Calculated properties

B1 Ir1 Mg1 Pt1 [Amm2, No. 38]
functional: r2SCAN
states at Fermi level with spin-orbit coupling: 0.22 per eV per atom
cohesive energy with spin-orbit coupling: 5.37 eV/atom

ordered Hf0.5Zr1.5Zn [P4/mmm, No. 123]
functional: r2SCAN
states at Fermi level with spin-orbit coupling: 0.81 per eV per atom
cohesive energy with spin-orbit coupling: 4.48 eV/atom